formula	symmetry	case	functional	remark	smallest-magnitude principal value of the ²⁷Al hyperfine tensor [MHz]	aluminum-27 A-tensor principal value ranked second by magnitude [MHz]	largest-magnitude principal component of A(²⁷Al) [MHz]
alpha-Al2O3	R-3c	Fe on Al's site, charge -2, spin 3/2, about C3 symmetry, nucleus: Al with 6 O at 1.83 to 1.99 Å, 3.38 Å from the atom with the most spin, mean of 3 alike	hybrid DFT (HSE06)	the isotropic part lacks core polarization	-0.15	-0.27	1.39
AlN (aluminum nitride)	-	N$_{\mathrm{i}}$ center, charge +1, spin 1, about Cs symmetry, nucleus: Al with 4 N at 1.87 to 1.90 Å, 4.46 Å from the atom with the most spin, mean of 2 alike	hybrid DFT (HSE06)	the isotropic part lacks core polarization	2.39	2.46	3.94